Formula; Case; Functional; Remark; Result
F_i at the (110) twin boundary in NiSi (MnP structure); 1.47 solute atoms/nm²; DFT (PBEsol); not checked against measurements; segregation energy at the most favorable site relative to the corresponding bulk NiSi site, negative if segregating -0.92 eV
InP (F-43m) with Ge replacing 3.7% of the P atoms (7.3×10²⁰ cm⁻³); regular array of uncharged dopant atoms, r2SCAN+rVV10-optimized cell of the undoped host, spin-orbit effects omitted; r2SCAN meta-GGA; not checked against measurements; "spectral weight of the unfolded band at the Fermi surface 67 %; relative Ge weight in the band's Fermi-surface states 15 %; wavefunction weight of the undoped band on the replaced atom at kF 2.7 %"